First-principles data

## cubic SnRuHf (F-43m, cubic)
PBEsol results
density of states within about 0.2 eV of the Fermi energy: 1.439 states/eV per atom
average Fermi velocity: 2.888 10⁵ m/s
orientationally averaged unscreened plasma frequency: 4.452 eV
orientation-averaged ρλ product: 8.735 10⁻¹⁶ Ω m²

## triclinic CuGeF6 (P-1, triclinic), biaxially strained by -1% in the (001) plane
PBEsol results
V/N: 11.9 Å3/atom

## InGa3Al2Sb6 (Cm)
HSE06 results
V/N: 30.1 Å3/atom

## In5Ga2As3Sb4 (R3m)
vdW-DF3-opt2 results
remark: doubtful: it includes the strain energy of another functional's geometry
ΔHf: -0.10 eV/atom

## orthorhombic Zr2HfLu (Cmmm, orthorhombic)
PET-MAD-S 1.6 (machine-learned potential) results
Hill-averaged shear modulus GH: 21.65 GPa
Young's modulus E in the Hill approximation: 58.87 GPa
ν (Hill average): 0.359
longitudinal acoustic velocity (polycrystalline average): 3.271 km s⁻¹
speed of sound (shear waves, polycrystal): 1.532 km s⁻¹
Debye temperature from elastic wave velocities: 177.7 K

## tetragonal Al3NAs2 (I-4m2, tetragonal)
r2SCAN results
cell parameter a: 3.726 Å
cell parameter along the c axis: 15.31 Å
volumetric mass density: 3.825 g/cc
mean nearest-neighbour (NN) spacing: 2.213 Å
d_min(N–first shell): 2.039 Å
maximum distance from N to its first-shell neighbors: 2.039 Å

## orthorhombic NiCoPd2Ca2P4 (C222, orthorhombic)
BEEF-vdW results
ΔHf: -0.74 eV/atom

## orthorhombic BiN2F5 (Immm, orthorhombic)
HSE06+D3(BJ) results
ΔHf: -1.34 eV/atom